Computed values

chlorine loss from adsorbed SiHCl3 (SiHCl3* → SiHCl2* + Cl*) on the Ni/Si-terminated NiSi(010) slab with bulk axes b < a < c
functional: rev-vdW-DF2
remark: not checked against measurements
reaction energy for separately adsorbed reactants and products: -0.59 eV

cyclo[CH2CH2CHCHCH]* → CpH* + H* on Ir(100)
functional: rev-vdW-DF2
remark: not checked against measurements
reaction energy for separately adsorbed reactants and products: -0.82 eV

Ti(0001) with 0.8×10¹⁴ cm⁻² Br adsorbed on the terrace, etch step *Ti + *Br → TiBr(g) (the Ti is an adatom, and takes Br from the terrace), in-plane supercell area: 1.19 nm2
functional: r2SCAN+rVV10
remark: not checked against measurements; r2SCAN+rVV10's magnetism here may be an artefact; the open-shell product is less sure
ΔE_rxn (to separated products): 4.56 eV
energy of the desorbed gaseous product relative to its adsorbed state: 4.59 eV

clean tetragonal SrTiO3(001) with TiO2 as the outermost layer, etch step *OH + *OH → *O + H2O(g) (H2O forming from OH and a neighbouring OH; once the site has reacted with 2 HCl), in-plane supercell area: 1.21 nm2
functional: RPBE//r2SCAN+rVV10
remark: not checked against measurements; the initial surface may have a lower form
ΔE_rxn (to separated products): 0.98 eV
reaction energy excluding product desorption: 0.57 eV

a-ZnSnO3, reaction Sn-O + H2O → Sn-OH + H-O of one molecule with one Sn-O bond, minimum from a search over such bonds
functional: r2SCAN+rVV10
remark: this method missed its lab check on reaction energies; a learned potential made the glass; the search is unsure in glasses with a metal; the attacked bond doesn't fully break
ΔrE relative to the infinitely separated molecule and glass, negative if exoergic: -0.42 eV

low-density amorphous form of SiO2, reaction Si-O + HCl → Si-Cl + H-O of one molecule with one Si-O bond, single site chosen for a low-energy product: bond length 1.64 Å, Si under attack with 4 O neighbors, departing O with 2 Si neighbors and a bond angle of 134°
functional: r2SCAN on r2SCAN+rVV10 geometries
remark: the same calculation in r2SCAN+rVV10 missed its lab check on reaction energies; the glass is a bond-switching model
ΔrE relative to the infinitely separated molecule and glass, negative if exoergic: -0.05 eV

CH4(ads) → CH3(ads) + H(ads) on Al-terminated Ni2Al3(10-11)
functional: r2SCAN+rVV10//rev-vdW-DF2
remark: not checked against measurements
reaction energy for separately adsorbed reactants and products: -0.53 eV

reaction C2* → 2 C* on Al/Co-terminated CoAl(110) precovered with 6.6 AlCl per nm², periodic surface cell of 0.91 square nanometres
functional: rev-vdW-DF2
remark: not checked against measurements
reaction energy for separately adsorbed reactants and products: -0.11 eV

otherwise clean AlN(10-10), reaction Mg(C5H5)2(g) + NH2* → NH(MgC5H5)* + C5H6(g) (exchange with a surface group; the two bonds swap partners) at a surface Al atom, a neighbouring N bears H, 1.23 nm² cell
functional: rev-vdW-DF2//r2SCAN+rVV10
remark: not checked against measurements
energy of reaction between isolated reactants and isolated products: 0.66 eV
reaction energy from separated reactants to adsorbed products, before desorption: -0.45 eV
energy needed to release the adsorbed product into the gas phase: 1.11 eV

reaction AlCpCl2* → AlCpCl* + Cl* on Al-terminated NiAl(100)
functional: r2SCAN+rVV10//rev-vdW-DF2
remark: this method puts whole depositions too far uphill; an adsorbate's ring lies on the surface, and has nearly left its metal
reaction energy for separately adsorbed reactants and products: -0.29 eV

the reaction MoH2Cp2* → MoH2(Cp)* + (Cp)* on Mo(110)
functional: RPBE//rev-vdW-DF2
remark: this method puts whole depositions too far uphill; an adsorbate's ring lies on the surface, and has nearly left its metal
reaction energy for separately adsorbed reactants and products: -0.68 eV

HCOOH* → CHOH* + O* on Ru(0001) precovered with 5.9 O/nm², periodic surface cell of 1.02 square nanometres
functional: r2SCAN+rVV10//rev-vdW-DF2
remark: not checked against measurements
reaction energy for separately adsorbed reactants and products: 0.19 eV